beta-copper(II) diphosphate / constrained RPA (on PBEsol's bands without spin) / cRPA Hubbard U for the frontier d bands: 5.5 eV / J_H (cRPA, frontier d bands): 0.51 eV / U/W for the frontier d manifold in the constrained random-phase approximation: 2.24 / ratio (cost of electron transfer between two ions)/(orbital broadening by hopping): 4.11
RbTiCl4 (Cmcm) / constrained RPA (on PBEsol's bands without spin) / cRPA Hubbard U for the frontier d bands: 3.2 eV / J_H (cRPA, frontier d bands): 0.36 eV / U/W for the frontier d manifold in the constrained random-phase approximation: 2.80 / ratio (cost of electron transfer between two ions)/(orbital broadening by hopping): 3.12
MgNiO2 (P4/mmm) / constrained RPA (on PBEsol's bands without spin) / cRPA Hubbard U for the frontier d bands: 5.8 eV / J_H (cRPA, frontier d bands): 0.59 eV / U/W for the frontier d manifold in the constrained random-phase approximation: 1.49 / ratio (cost of electron transfer between two ions)/(orbital broadening by hopping): 2.79
Na2GeVO5 (P4/nmm), bands: r2scan / constrained RPA (on r²SCAN's bands without spin) / cRPA Hubbard U for the frontier d bands: 4.8 eV / U/W for the frontier d manifold in the constrained random-phase approximation: 15.84 / ratio (cost of electron transfer between two ions)/(orbital broadening by hopping): 19.27